DFT results

the transition state of the gas-phase oxidative addition Co(CO)3 + N2H4 → Co(NH2)2(CO)3, doublet path; ωB97X-D3(BJ); scissile N–N bond length: 1.85 Å; Mayer bond order for the nitrogen–nitrogen bond being cleaved: 0.64; length of the forming Co–N bond: 1.97 Å
gas-phase oxidative addition CoCp(CO) + N2H4 → Co(NH2)2Cp(CO); ωB97X-D3(BJ); N···N separation in the product (cleaved bond): 2.62 Å; Mayer bond order of the broken N–N bond in the product: 0.00; Co-N distance (shorter new bond in the product): 1.91 Å; Co-N Mayer bond order (shorter new bond in the product): 0.99; Co-N distance (longer new bond in the product): 1.92 Å; Co-N Mayer bond order (longer new bond in the product): 0.97
gas-phase oxidative addition Ir(acac)(CO)2 + N2H4 → Ir(acac)(NH2)2(CO)2, acac: acetylacetonate; ωB97X-D3(BJ); N···N separation in the product (cleaved bond): 2.92 Å; Mayer bond order of the broken N–N bond in the product: 0.00; Ir-N distance (shorter new bond in the product): 2.02 Å; Ir-N Mayer bond order (shorter new bond in the product): 0.88; Ir-N distance (longer new bond in the product): 2.04 Å; Ir-N Mayer bond order (longer new bond in the product): 0.98
tetragonal copper dialuminide (CuAl₂) (space group I4/mcm), N–N interstitial–interstitial complex, θ phase structure, 96-site supercell; r2SCAN; d(N–N) in the lowest-energy structure found: 4.94 Å